Calculated properties

Task: estimate the r2SCAN+rVV10 shifted to the HSE06 gap result for ReH2Cl6 [C2/c].
Answer: refractive index at long wavelengths 1.90, electronic permittivity 3.63, refractive index at 589 nm 1.98, birefringence at long wavelengths 0.119, birefringence at 589 nm 0.150 and onset of direct absorption at 1 per μm 2.62 eV

Q: What does r2SCAN+rVV10 give for Ba2Sc2Bi2As [I4/mmm]?
A: The unscreened plasma energy of free electrons is 1.92 eV, the least unscreened plasma energy over polarisations is 1.21 eV, the lowest plasmon is 10.27 eV, the sunlight absorbed by an opaque piece is 61 %, the daylight through a 10 nm film is 35 % and the width of hyperbolic range is 0.00 eV.

Q: What does r2SCAN+rVV10 give for Sr2Sb2S5 [Ima2]?
A: The volume is 28 Å³/atom.

Q: What does r2SCAN meta-GGA give for L21 ScPd2Al?
A: The mean Bader basin volume (Sc) is 9.9 Å³, the mean Bader basin volume (Pd) is 22.0 Å³ and the mean Bader basin volume (Al) is 10.0 Å³.